PET-OMAD-S (machine-learned potential) run on Pt2Mo-type Ni2V, -1.6% biaxial strain in the (001) plane finished: min. optical phonon freq. at Γ (imag. as negative) = 199.1 cm⁻¹
r2SCAN run on RuPtO4 in Cmmm, -2.4% biaxial strain in the (001) plane finished: length of lattice vector a = 6.230 angstrom, cell parameter along the b axis = 6.238 angstrom, unit-cell edge length c = 3.188 angstrom, density = 9.654 g/cm3, mean nearest-neighbor separation = 1.931 angstrom, shortest Ru nearest-neighbour distance = 1.910 angstrom